Simulation summary

ordered W₀.₅Mo₁.₅N (Imm2) ((001) in-plane biaxial strain of +1.5%) was studied in PET-OMat-S (machine-learned potential), where its energy relative to the unstrained cell equals 8.623 meV/atom and its mean in-plane stress, positive in tension equals 7.278 GPa. Within PBE0, ordered PbHf₀.₅Ti₀.₅O₃ (P4/mmm) (at 15 GPa) is found to have a calculated smallest direct gap of 3.476 eV. WAsI (P6̄m2) was studied in rev-vdW-DF2, where its density of states within about 0.2 eV of the Fermi level equals 0.865 states/eV per atom. Within SCAN, SnMgO2 (P4mm) (remark: doubtful: it includes the strain energy of another functional's geometry) is found to have an energy of formation of -1.94 eV per atom. ReWS₃Se (P3m1) was studied in LDA, where its density of states within about 0.2 eV of the Fermi level equals 0.590 states/eV per atom and its largest spin moment on one atom equals 0.000 μB. SnGeSi (P-3m1) (-0.75% uniaxial strain along [11-20]) was studied in PBEsol, where its density of states within about 0.2 eV of the Fermi level equals 0.056 states/eV per atom. Within r2SCAN, AlIn₂P₂As (P3m1) is found to have a shear modulus (Hill average) of 36.57 GPa, a Young's modulus (Hill average) of 93.53 GPa, an elastic constant C11 of 124.6 GPa, an elastic constant C12 of 46.28 GPa and an elastic constant C13 of 38.12 GPa. Within revPBE, Ti₃CN₂ (Immm) is found to have a density of states within about 0.2 eV of the Fermi level of 0.365 states/eV per atom.